DFT results

transition-state theory on r²SCAN+rVV10 predicts that bis(cyclopentadienyl)ruthenium adsorbed on a full inhibitor layer of pyridine (bound by pyridine → C5H4N* + ½ H2; 4.7 per nm²) on Cu(111) (clean surface) (lateral cell area: 1.48 nm²) (remark: not checked against measurements; with estimated vibrations) has an Arrhenius parameter Ea of molecular desorption at 250 °C of 0.49 eV, a log₁₀ of the Arrhenius prefactor for desorption of the intact molecule, in s⁻¹, at 250 °C of 16.3, a log10 of the molecular desorption rate constant in s⁻¹ at 150 °C of 10.4, a log10 of the molecular desorption rate constant in s⁻¹ at 250 °C of 11.6 and a log10 of the molecular desorption rate constant in s⁻¹ at 350 °C of 12.3.